We ran r2SCAN+U on Rb₂ScCrF₆ (Fm-3m, #225) and found that its ρ_calc is 3.85 g/cm^3.

We ran r2SCAN+rVV10 on Zn₄TlAs₃ (P4/mmm, #123) and found that its modulus of elasticity in shear is 19 GPa and its E is 49 GPa.

We ran DFT-r2SCAN on WBe₂C₂ (P-3m1, #164) and found that its ρ_calc is 9.16 g/cm^3, its energy of cohesion is 6.22 eV per atom and its N(EF) is 0.196 per eV per atom.

When CsAgCl₂ (P4/nmm, #129) is calculated with rev-vdW-DF2, the magnetization M is 0.00 Bohr magnetons per atom.

We ran r2SCAN+rVV10 on SnPO₃F (Cc, #9) and found that its ρ_calc is 4.20 g/cm^3, its energy relative to competing phases is -25 meV per atom and its energy of cohesion is 5.02 eV per atom.

When Cs2Li2TiTe4 (Ibam) is calculated with DFT-PBE, the volume is 37.1 Å³ per atom.

When Y₂TcO₄ (Cmce, #64) is calculated with r2SCAN+rVV10, the magnetization M is 0.00 Bohr magnetons per atom.

We ran r2SCAN+U on Li₄VO₂F₃ (C2/m, #12) and found that its ΔHf is -2.87 eV per atom.

We ran DFT-PBE on Na₂BrCl (R-3m, #166) and found that its volume is 25.2 Å³ per atom.

We ran DFT-r2SCAN on YAg2Ge2 (I4/mmm) and found that its magnetization M is 0.00 Bohr magnetons per atom.

We ran HSEsol on TlAgSe (Pnma, #62) and found that its calculated minimum direct band gap is 1.10 eV, its calculated band gap with SOC is 0.84 eV, its ρ_calc is 9.14 g/cm^3 and its energy relative to competing phases is -17 meV per atom. As measured, it has a density of 8.93 g/cm³ (TiNiSi type, X-ray diffraction).

When AlSi₂As (I-42d, #122) is calculated with r2SCAN+rVV10, the ΔHf is 0.07 eV per atom.

When Bi₂Ge₃Te₆ (R-3m, #166) is calculated with r2SCAN+rVV10, the magnetization M is 0.00 Bohr magnetons per atom.

We ran r2SCAN+D4 on POI3 (Pnma) and found that its ΔHf is -0.55 eV per atom.

When GdBiSe₃ (R3c, #161) is calculated with r2SCAN+rVV10, the volume is 30.1 Å³ per atom.

When CrCoPt₂ (P4/mmm, #123) is calculated with DFT-PBE, the max. atomic moment is 2.39 μ_B, the volume magnetization μ0M is 0.00 T, the absolute value of the spin polarization at EF is 0.0 % and the energy by which FM order is favored over the best competing order is -150 meV per magnetic atom.

We ran r2SCAN+U on Li₅Cr₇Mo₄O₁₉ (P1, #1) and found that its ρ_calc is 5.13 g/cm^3 and its energy relative to competing phases is 65 meV per atom.

We ran DFT-r2SCAN on CsAuF₄ (Pm-3m, #221) and found that its magnetization M is 0.00 Bohr magnetons per atom.

When SrMgCoIn₄ (P4/mmm, #123) is calculated with DFT-r2SCAN, the bulk elastic modulus is 48 GPa.

We ran DFT-PBE on RhAl₃ (Pm-3m, #221) and found that its ρ_calc is 5.25 g/cm^3, its energy relative to competing phases is 169 meV per atom, its energy of cohesion is 4.49 eV per atom and its N(EF) is 0.33 per eV per atom.

When CsSc₂F₇ (P4/mmm, #123) is calculated with r2SCAN, under hydrostatic pressure, the bulk modulus under hydrostatic pressure is 57 GPa.

We ran DFT-r2SCAN on Ra₃SrTh₂O₈ (Cm, #8) and found that its magnetization M is 0.00 Bohr magnetons per atom.

We ran r2SCAN+rVV10 on 1T-Lu2CCl2 (P-3m1) and found that its energy of exfoliation is 14.8 meV/Å².

When PrSeS (P2₁/c, #14) is calculated with DFT-PBEsol, the ρ_calc is 5.99 g/cm^3.

When CaFe2O4 (Cmc21) is calculated with DFT-HSE06, the calculated bandgap energy is 4.40 eV. As measured, CaFe2O4 (orthorhombic, Pnma) has a band gap of 1.9 eV.

When CuGa2I7 (P1) is calculated with DFT-HSE06, the calculated bandgap energy is 2.89 eV.

We ran r2SCAN+rVV10 on Ba3AgFeS5 (P-1) and found that its max. atomic moment is 3.52 μ_B, its volume magnetization μ0M is 0.00 T and its energy by which FM order is favored over the best competing order is -32 meV per magnetic atom.

When Ir₂PoI₅ (P1, #1) (treated as non-magnetic) is calculated with r2SCAN+rVV10, the ΔHf is -0.16 eV per atom.

We ran vdW-DF3-opt2 on β-HgI₂ and found that its ΔHf is -0.24 eV per atom. Experimentally, it has a formation enthalpy of -102.9 kJ/mol (yellow, 298 K).

When MnAlSi (I4mm, #107) is calculated with DFT-PBE, the magnetization M is 0.00 Bohr magnetons per atom.

We ran DFT-r2SCAN on Ba₅O(O₂)₄ (I4mm, #107) and found that its volume is 17.5 Å³ per atom.

We ran DFT-r2SCAN on Ti₂Cu₄Sn₃ (P3m1, #156) and found that its volume is 17.8 Å³ per atom.